DFT results

A v_Mg (q = 0) center (site 3 of 5) in magnesium silicide Mg15Si (P-6m2) (48 atoms per supercell) was studied in GGA-PBEsol (remark: doubtful), where its N(E) within ~0.4 eV of EF equals 0.400 states/eV per atom.